{"compound": "Ca2FeSbO6", "space_group": "No. 14", "system": "(0 1 0) slab, terminated by 2 O over Ca", "method": "r²SCAN+U", "sphere-integrated magnetic moment of the topmost iron atoms [Bohr magnetons]": 3.67}
{"compound": "wurtzite gallium(III) nitride", "system": "C replacing N adjacent to As replacing N", "method": "HSE06", "remark": "shallow levels aren't counted", "highest stable charge state q_max [e]": 3, "lowest stable charge state [e]": -1}
{"compound": "HgIn4P4S", "space_group": "No. 160", "system": "F replacing S, at the allowed chemical potentials that minimize its formation energy", "method": "r²SCAN+rVV10 with HSE06 band edges", "remark": "further charges may be stable", "formation energy for E_F in the middle of the band gap [eV]": 0.68}
{"compound": "P4ON6", "space_group": "Pnnm", "system": "self-trapped electron", "method": "r2SCAN", "polaron self-trapping energy [eV]": 1.32, "trap level below the conduction band edge [eV]": 3.89, "lattice distortion energy [eV]": 2.57, "migration barrier [eV]": 1.07}
{"compound": "BaSi6N8", "space_group": "No. 44", "system": "C replacing N, 4d site at (0, 0.32, 0.14), at the chemical potential limit giving the lowest defect formation energy", "method": "r²SCAN with HSE06 band edges", "formation energy E_f of the defect with charge +1 for a Fermi level at the top of the valence band [eV]": 1.37, "formation energy E_f of the defect with charge 0 for a Fermi level at the top of the valence band [eV]": 1.83, "formation energy E_f of the defect with charge -1 for a Fermi level at the top of the valence band [eV]": 3.57}
{"compound": "GdFeO3-type TmVO3", "system": "(1 2 1) slab, terminated by 2 O over 2 O and O, from the bulk band edges", "method": "HSE06", "remark": "4f levels left out", "electron affinity (EA) [eV]": 2.7}
{"compound": "Sc0.75Ti0.25Te", "space_group": "No. 194", "system": "randomly mixed alloy", "method": "r²SCAN+rVV10", "alloy formation energy relative to the end members [meV/atom]": -4.7, "alloy interaction parameter [eV per shared site]": -0.051, "mass density [g cm⁻³]": 5.78, "deviation from Vegard's law, (V − V_Vegard)/V_Vegard [%]": 1.0}
{"compound": "monoclinic Sr2ScSbO6", "system": "missing Sr atom, at the allowed chemical potentials that minimize its formation energy", "method": "r²SCAN with HSE06 band edges", "formation energy E_f of the defect with charge +2 for a Fermi level at the top of the valence band [eV]": 3.19, "formation energy E_f of the defect with charge +1 for a Fermi level at the top of the valence band [eV]": 3.53, "formation energy E_f of the defect with charge -1 for a Fermi level at the top of the valence band [eV]": 4.79, "formation energy E_f of the defect with charge -2 for a Fermi level at the top of the valence band [eV]": 6.02}
{"compound": "CsSbH2Cl8", "space_group": "No. 2", "system": "missing Cl atom, 2i site at (0.45, 0.22, 0.11), in equilibrium with the host's decomposition products", "method": "r²SCAN+rVV10 with HSE06 band edges", "formation energy E_f of the defect with charge +1 for a Fermi level at the top of the valence band [eV]": -1.20, "formation energy E_f of the defect with charge -1 for a Fermi level at the top of the valence band [eV]": 3.41, "formation energy E_f of the defect with charge -2 for a Fermi level at the top of the valence band [eV]": 6.94, "formation energy E_f of the defect with charge -3 for a Fermi level at the top of the valence band [eV]": 10.76}
{"compound": "YbSb2S4", "space_group": "No. 62", "system": "(1 0 0) slab, terminated by S over YbS and Sb", "method": "r2SCAN", "half the trace of the surface stress tensor (tensile positive) [N/m]": 0.3}
{"compound": "AgAlSeS", "space_group": "No. 9", "system": "Ni replacing Al", "method": "r²SCAN with HSE06 band edges", "remark": "further charges may be stable", "zero-phonon line for electron capture in charge state 0 [eV]": 1.52, "relaxation energy for electron capture in charge state 0 [eV]": 0.23, "average phonon energy for electron capture in charge state 0 [meV]": 29, "lower bound on the electron–phonon coupling strength (Huang–Rhys S) for electron capture at defect charge 0": 8.0, "classical nonradiative multiphonon (NMP) barrier for electron capture in charge state 0 [eV]": 1.77, "peak photon energy emitted if electron capture by the 0 charge state is radiative [eV]": 1.29}
{"compound": "monoclinic hafnia", "space_group": "No. 14", "system": "H interstitial adjacent to Al replacing Hf", "method": "PBE0", "E_b (energy cost of separating the pair) for Al_Hf^0 + H_i^+ → (Al_Hf–H_i)^+ [eV]": 0.41, "E_b (energy cost of separating the pair) for Al_Hf^- + H_i^+ → (Al_Hf–H_i)^0 [eV]": 0.79, "E_b (energy cost of separating the pair) for Al_Hf^- + H_i^- → (Al_Hf–H_i)^2- [eV]": 0.03}